Within PBEsol on HSE06 geometries, F on O's site next to Ti on Hf's site in HfO2 (Pca21) (charge 0, spin 1/2, on the O site with 3 Hf at a mean 2.10 Å, about C1 symmetry, nucleus: O with 2 Hf at 2.01 to 2.09 Å and 1 Ti at 2.12 Å, 2.12 Å from the atom with the most spin) (remark: the electron may be partly the host's own) is found to have an isotropic ¹⁷O hyperfine coupling a of 3.24 MHz, an axial ¹⁷O hyperfine coupling b (A∥ = a + 2b) of -2.08 MHz, a quadrupole coupling eQVzz/h of ¹⁷O of 1.61 MHz and a net spin on the atom (in its Voronoi cell) of 0.018 electrons. Y_Zr–La_Zr in ordered Hf₀.₅Zr₀.₅O₂ (Pc) (polar orthorhombic phase, Hf and Zr in alternate (001) planes, charge -1, spin 1/2, about C1 symmetry, nucleus: O with 1 Zr at 2.12 Å, 2 Hf at 2.13 to 2.24 Å and 1 La at 2.44 Å, 4.64 Å from the atom with the most spin) was studied in PBEsol on HSE06 geometries (remark: this charge is never the stable one), where its isotropic ¹⁷O hyperfine coupling a equals -2.75 MHz, its axial ¹⁷O hyperfine coupling b (A∥ = a + 2b) equals -4.98 MHz, its quadrupole coupling eQVzz/h of ¹⁷O equals -1.34 MHz and its net spin on the atom (in its Voronoi cell) equals 0.031 electrons.